Calculated properties

bare, unpassivated (-111) surface of the monoclinic polymorph of ZrO<sub>2</sub>, surface Zr atom (bonded to 6 O, and to N of the adsorbate; 0.9 Å below the adsorbate-free surface's top heavy atom; one of 2 alike) beside intact adsorbed Sn(NMe2)4, coverage 0.75 × 10¹⁴ cm⁻²; r2SCAN ΔSCF on r2SCAN+rVV10 geometries (remark: its lab check passed, but had no case like this; less sure, as electrons probably drifted into a level that the hole pulls down; less sure for a transition metal in a compound); ΔBE(Zr 3d5/2) vs. the substrate peak: -0.28 eV; final-state (screening) contribution to the Zr 3d5/2 binding energy shift from the substrate line: -0.03 eV
hydroxylated m-HfO<sub>2</sub>(-111) slab with 2.3 singly coordinated and 2.3 bridge-bonded OH groups per nm² of surface, Zr atom (in C4H12N2Zr; bonded to 2 N, and to 4 O of the surface) of the adsorbed product of the step O-H* + O-Zr(NMe2)3* → (O)2Zr(NMe2)2* + HNMe2 (earlier: Zr(NMe2)4 binds at O-H and loses NMe2 as HNMe2), coverage 0.76 × 10¹⁴ cm⁻²; r2SCAN ΔSCF on r2SCAN+rVV10 geometries (remark: not checked against measurements; the product may have lower forms; less sure for a transition metal in a compound); Zr 3d5/2 core-level shift vs. Zr bonded to 4 N in gas-phase Zr(NMe2)4: 0.33 eV; initial-state part of the Zr 3d5/2 shift (relative to Zr bonded to 4 N in gaseous Zr(NMe2)4): 1.06 eV; final-state (screening) part of the Zr 3d5/2 shift (relative to Zr bonded to 4 N in gaseous Zr(NMe2)4): -0.73 eV